Simulation summary

## (10-14) facet of FeCl2, reaction Fe(py)2* + 2 Cl* → Fe vacancy + FeCl2(py)2(g) (py = pyridine) at a top Fe atom (originally bonded to 5 Cl), simulation cell with a 1.50 nm² cross-section parallel to the surface
rev-vdW-DF2//r2SCAN+rVV10 results
remark: not checked against measurements; includes a rearrangement of the surface; its electronic state is in doubt; the vacancy's form may be peculiar to r2SCAN+rVV10
desorption energy of the etch product: 0.89 eV

## F-terminated α-Al2O3(0001) (10.2 F/nm²), reaction Al(CF3COO)2* + F* → Al vacancy + AlF(CF3COO)2(g) at a top Al atom (originally bonded to 3 F and 3 O), reconstructed surface, 1.37 nm² cell
rev-vdW-DF2//r2SCAN+rVV10 results
remark: not checked against measurements; the surface has many rebuilt forms, and lower ones may exist
desorption energy of the etch product: 5.18 eV

## α-AlF3(01-12) with one added AlF3 unit, reaction Al(acnac)2* + F* → AlF(acnac)2(g) (acnac = 4-iminopent-2-en-2-olate) at the added Al atom (originally bonded to 5 F), 1.92 nm² cell
r2SCAN+rVV10 results
remark: not checked against measurements
desorption energy of the etch product: 3.71 eV

## fluorinated anatase TiO2(101), with 10.3 F per nm², reaction Ti(Me2amd)2* + 2 F* → Ti vacancy + TiF2(Me2amd)2(g) (Me2amd = N,N'-dimethylacetamidinate) at a top Ti atom (originally bonded to 4 O and 2 F), simulation cell with a 1.16 nm² cross-section parallel to the surface
rev-vdW-DF2//r2SCAN+rVV10 results
remark: not checked against measurements; a state may be metastable
desorption energy of the etch product: 3.02 eV

## pristine bixbyite Y2O3(111) surface, reaction Y(dmae)3* + 3 H* (on O) → Y vacancy holding 3 H + Y(dmae)3(g) (dmae = 2-dimethylaminoethoxide) at a top Y atom (originally bonded to 5 O), simulation cell with a 1.94 nm² cross-section parallel to the surface
RPBE//r2SCAN+rVV10 results
remark: not checked against measurements; a state may be metastable
desorption energy of the etch product: 2.73 eV

## fluorinated monoclinic ZrO2(-111), with 18.0 F per nm², reaction Zr(NMe2)* + 3 F* → Zr vacancy + ZrF3(NMe2)(g) at a top Zr atom (originally bonded to 6 F; already out on the surface, 6.4 Å from its lattice site), in a rebuilt form of the surface, 1.33 nm² cell
rev-vdW-DF2//r2SCAN+rVV10 results
remark: not checked against measurements; includes a rearrangement of the surface; the surface has many rebuilt forms, and lower ones may exist; the surface is metastable, as it has a lower form
desorption energy of the etch product: 2.27 eV

## (101) facet of ZnF2, reaction Zn(acac)* + F* → Zn vacancy + ZnF(acac)(g) at a top Zn atom (originally bonded to 5 F), simulation cell with a 1.32 nm² cross-section parallel to the surface
RPBE//r2SCAN+rVV10 results
remark: not checked against measurements
desorption energy of the etch product: 1.50 eV

## (010) YF3 with one additional YF3 unit, reaction Y(hfac)3* → Y(hfac)3(g) at the added Y atom (originally bonded to 6 F), simulation cell with a 1.66 nm² cross-section parallel to the surface
ωB97M-V//r2SCAN+rVV10 results
remark: not checked against measurements
desorption energy of the etch product: 2.78 eV